formula, symmetry, functional, remark, TaMn2Ga–VMn2Ga mixing energy (P4/mmm endmembers as reference) [meV per atom]
TaVMn4Ga2, "I4/mmm, tetragonal", DFT (LDA), doubtful: it includes the strain energy of another functional's geometry, 41.34